First-principles data

compound & space group & case & method & cell volume per atom [A^3/atom] \\
\hline
triclinic Au1 Br3 Fe1 I1 & P1, #1 & - & HSE06+D3 & 36 \\
monoclinic Ge6 Se5 Te1 & C2/m, #12 & at 8 GPa & BEEF-vdW & 21 \\